With rVV10, we obtain for Nb2SnSe6 in P-3m1 a density of states within about 0.2 eV of the Fermi level of 0.546 states/eV per atom, a shear modulus (Hill average) of 23.21 GPa, a Young's modulus (Hill average) of 58.39 GPa, an elastic constant C11 of 113.1 GPa, an elastic constant C12 of 28.45 GPa and an elastic constant C13 of 16.32 GPa.

Calculations on TaIrRhZn in I-4m2, #119 (uniaxial strain ε = +1.5% along [001]) with DFT (r2SCAN) yield a lattice constant a of 4.077 Å, a lattice constant c of 7.077 Å, a density of 15.28 g/cm³, a mean distance to the nearest neighbour of 2.699 Å, a shortest distance from Rh to its first shell of neighbours of 2.699 Å and a longest distance from Rh to its first shell of neighbours of 2.883 Å.

Calculations on yttrium oxyorthogermanate (Y2GeO5) in Cmc21, #36 with DFT (PBEsol) (remark: without LO-TO splitting) yield a highest zone-center phonon frequency of 813 cm-1.

With SevenNet-0 (machine-learned potential), we obtain for TaIrAl in P-62m, #189 a bulk modulus of 192 GPa.